In the lab, PbSe (Fm-3m) shows an electron affinity of 4.2 eV. With rSCAN, we obtain for the (001) face of rock-salt lead(II) selenide (Fm$\bar{3}$m) (15.6 Å thick) an electron affinity (EA) of 3.68 eV.

With PET-OMAD-S+D3(BJ) (machine-learned potential), we obtain for a sheet of Mo2S3Se (C2/m) (2 layers) a cleavage energy of 0.90 J/m2.

With PBE+D3(BJ), we obtain for a neutral Se-on-Te antisite (site 5 of 5) in ordered Sb$_2$Te$_{2.5}$Se$_{0.5}$ (P1) (supercell size: 30 atoms) an average outward relaxation of the first-neighbor shell around the defect of -0.086 Å and a maximum atomic displacement in the host lattice of 0.116 Å.

Calculations on a neutral native N interstitial in ordered Sc$_{0.75}$In$_{0.25}$N (I4/mmm) (32-atom host supercell, chemical potentials taken from the elemental phases) with GGA-PBE yield a formation energy of 3.58 eV.

In the lab, CdS (P63mc) shows a band gap of 2.45 eV (wurtzite). With GGA-PBE, we obtain for wurtzite cadmium sulphide (P6$_3$mc) a calculated bandgap energy of 1.07 eV.

Calculations on a sheet of VS2 (P63/mmc) (1 layer) with PBE+D3(BJ) yield a cleavage energy of 0.56 J/m2.

With SevenNet-l3i5 (machine-learned potential), we obtain for TaMn$_2$Al (Fm$\bar{3}$m) a volume per atom of 13.4 A^3/atom.

Calculations on a neutral vacant Sb site in a sheet of AlSb (aluminum antimonide) (36-atom host supercell, Al-rich regime) with PET-OMAD-S (machine-learned potential) yield a formation energy of 0.20 eV.